First-principles data

According to r2SCAN, cubic Hg2Ir2O7 (mercury iridium oxide) (space group Fd-3m, #227) has a shear modulus μ of 84 GPa and a Young's modulus E of 220 GPa.
At the r2SCAN+rVV10 level, tetragonal LiSr4BiTe3 (lithium strontium bismuth telluride) (space group P4/nmm, #129) shows a theoretical band gap E_g of 0.6 eV.